At the r2SCAN level, TiCu (P4mm) shows a bulk resistivity times mean free path along the axis where the product is largest of 42.2 ×10⁻¹⁶ Ω m².
At the r2SCAN level, trigonal YMgAu2Al2 (P-3m1) shows a bulk resistivity times mean free path along the axis where the product is largest of 16.3 ×10⁻¹⁶ Ω m².
At the r2SCAN level, orthorhombic Sr2PdCuAl4 (Amm2) shows a bulk resistivity times mean free path along the axis where the product is largest of 20.3 ×10⁻¹⁶ Ω m².
At the r2SCAN level, monoclinic Ba8PtAg2In (P2/m) shows a bulk resistivity times mean free path along the axis where the product is largest of 47.2 ×10⁻¹⁶ Ω m².
At the r2SCAN level, orthorhombic Ca3Rh2P2 (Pbcm) shows a bulk resistivity times mean free path along the axis where the product is largest of 286 ×10⁻¹⁶ Ω m².
At the r2SCAN level, orthorhombic WMo2Fe (Cmmm) shows a bulk resistivity times mean free path along the axis where the product is largest of 29.1 ×10⁻¹⁶ Ω m².
At the r2SCAN level, monoclinic SrCo3P2 (C2/m) shows a bulk resistivity times mean free path along the axis where the product is largest of 50.0 ×10⁻¹⁶ Ω m² and a degree of transport spin polarisation of 48 %.
According to r2SCAN, tetragonal Mg8RhIn5 (I-4) has a bulk resistivity times mean free path along the axis where the product is largest of 21.2 ×10⁻¹⁶ Ω m².
At the r2SCAN level, orthorhombic Zr4PtCu3 (Pmm2) shows a bulk resistivity times mean free path along the axis where the product is largest of 51.8 ×10⁻¹⁶ Ω m².
According to r2SCAN, orthorhombic La3Ag3Zn8 (Immm) has a bulk resistivity times mean free path along the axis where the product is largest of 36.6 ×10⁻¹⁶ Ω m².
According to r2SCAN, tetragonal BaNiGa6 (P4/mmm) has a bulk resistivity times mean free path along the axis where the product is largest of 35.9 ×10⁻¹⁶ Ω m².
At the r2SCAN level, hexagonal TiCrAlC (P63mc) shows a bulk resistivity times mean free path along the axis where the product is largest of 75.5 ×10⁻¹⁶ Ω m².
At the r2SCAN+rVV10 level, tetragonal La2Pt2Te (I4/mmm) shows a bulk resistivity times mean free path along the axis where the product is largest of 49.6 ×10⁻¹⁶ Ω m².
According to r2SCAN, tetragonal Y5Mg3 (P4/mmm) has a bulk resistivity times mean free path along the axis where the product is largest of 126 ×10⁻¹⁶ Ω m².
At the r2SCAN level, monoclinic Sc2Pt2InAl3 (Cm) shows a bulk resistivity times mean free path along the axis where the product is largest of 33.7 ×10⁻¹⁶ Ω m².
According to r2SCAN, tetragonal Sc3ZrSn2 (P-4m2) has a bulk resistivity times mean free path along the axis where the product is largest of 79.3 ×10⁻¹⁶ Ω m².